DFT results

With r2SCAN+rVV10, we obtain for Pca2₁ ZrO2 with 6.25% La on cation sites, compensated by vacancies on 1.56% of O sites (clamped to the polar phase's (111) plane at -1% biaxial strain, in its own lowest orientation, one quasi-random Zr30La2O63 cell) a mean Bader charge of La of 2.14 e, a mean Bader charge of Zr of 2.68 e and a mean Bader charge of O of -1.34 e.